Calculated properties

Sc2InN (P63/mmc)
functional: PBEsol
volume per atom: 17 Å³ per atom

Hf$_{12}$Nb$_{37}$Ge$_{23}$ (Pm, No. 6)
functional: r2SCAN
net magnetization: 0.0 μB per atom

BaMgO$_{2}$ (P3$_{1}$21, No. 152)
functional: HSE06
formation energy per atom: -2.6 eV per atom

β-MoSi$_{2}$
functional: r2SCAN
net magnetization: 0.0 μB per atom